Simulation summary

monoclinic La6GeBi2Te3 (space group C2/m); optPBE-vdW; DOS within ~0.4 eV of E_F: 0.431 states/eV per atom
trigonal Sr3TaAl2O9 (space group P-3m1), Ca-for-Sr substitution (site 2 of 2), 1 out of 9; r2SCAN; cell parameter a: 5.444 Å; unit-cell edge length c: 6.712 Å; ⟨d_NN⟩ (dopant site, 12-fold coordination): 2.717 Å; atomic volume change ΔΩ/Ω_0: -0.523 %
rhodplumsite (Rh3Pb2S2); r2SCAN; DOS within ~0.4 eV of E_F: 0.494 states/eV per atom
Ti2CO, (110) surface slab, ≈8-Å-thick layer; r2SCAN; E_vac − E_F: 3.05 eV
trigonal germanium(II) iodide (GeI2) (space group P-3m1), freestanding sheet, 1L nanosheet; r²SCAN+rVV10; electron affinity χ: 3.61 eV
rhombohedral Y6ScGaN8 (space group R-3m), neutral vacant Y site (site 3 of 3), calculated in a cell of 48 atoms; PBEsol (remark: doubtful: the moment doesn't fit the electron count, so bands are partly filled on this k-mesh); calculated width of the largest electronic gap close to E_F: 0.703 eV; calculated gap between the highest occupied and lowest unoccupied levels: 0.000 eV
monoclinic Ti2V4MoWSi4 (space group Cm); PBEsol; bulk modulus B: 191 GPa
cubic K4Ta3BiO12 (space group Im-3m), Mo-for-Ta substitution, 1 out of 6; r²SCAN+D3(BJ)-ATM; ΔE_sub: 3.69 eV
tetragonal MgZrN2 (110) (space group I41/amd), t_film = 4.7 Å; HISS; calculated band gap: 1.34 eV
trigonal TiSn4S10 (space group P-3m1); rVV10; cell parameter a: 3.687 Å; unit-cell edge length c: 29.12 Å
cubic Cu3AsS4 (space group P-43m), N-for-S substitution, 1 out of 16; PBEsol; DOS within ~0.4 eV of E_F: 0.444 states/eV per atom
orthorhombic CdZn3Se2Te2 (space group Amm2); HSEsol; calculated width of the largest electronic gap close to E_F: 1.508 eV; calculated gap between the highest occupied and lowest unoccupied levels: 1.508 eV
FePtCu2 (space group I-4m2), (100) surface, 7.4 Å film; HSE06; DOS within ~0.2 eV of E_F: 0.259 states/eV per atom; DOS spin polarization near E_F: -8.53 %; largest local spin magnetic moment μ_spin: 3.530 μB
orthorhombic Zn2CdTe3 (space group Cmc21); HSE06; calculated lowest direct bandgap: 1.931 eV
monoclinic La6AgAuO12 (space group C2/m); WC (remark: doubtful: it includes the strain energy of another functional's geometry); ΔH_f: -2.87 eV atom⁻¹
In3Ga2As2Sb3 (space group I-4m2), (100) surface, 6.6 Å film; PBEsol; γ_surf: 0.53 J/m2
triclinic Y4PtGa3 (space group P1), neutral Pt self-interstitial, calculated in a cell of 32 atoms; r2SCAN; greatest distance moved by any host atom: 0.267 Å
cubic Fe3As (space group Pm-3n), neutral Fe-on-As antisite defect, calculated in a cell of 32 atoms; PBEsol+DMFT; largest long-lived d-shell local moment in the paramagnetic state: 1.869 μB; highest instantaneous on-site magnetic moment of the d electrons: 2.396 μB
Co4Ni3 (space group Immm), (110) surface, 6.0 Å film; r2SCAN; magnetization M: 1.39 μ_B/atom
orthorhombic Y8RuIrSe6 (space group Immm); r2SCAN; density: 6.269 g/cm³; average nearest-neighbour interatomic distance: 2.800 Å; cell parameter a: 8.014 Å; lattice parameter b: 8.437 Å; unit-cell edge length c: 11.58 Å; mean nearest-neighbour (NN) distance of iridium for a coordination number of 6: 2.768 Å
lanthanum dititanate (La2Ti2O7), (110) surface slab, film thickness ~12 Å, plane indexed on the ordered lattice; PBEsol; calculated lowest direct bandgap: 3.996 eV
monoclinic Zn2VO4 (100) (space group C2/m), t_film = 5.1 Å; PET-OMat-S (machine-learned potential); γ_surf: 0.52 J/m2
rhombohedral Ga3Al2P2Sb3 (space group R3m), neutral Ga-on-Al antisite defect (next to 3 P and 1 Sb), vs. pure elements, 30 atoms/cell; MS1 (remark: doubtful: it includes the strain energy of another functional's geometry); energy of formation: 0.60 eV
K2GeF6 (space group P-3m1), neutral O interstitial, 27-atom cell, from the pure elements; vdW-DF-cx (remark: doubtful: it includes the strain energy of another functional's geometry); energy of formation: 2.44 eV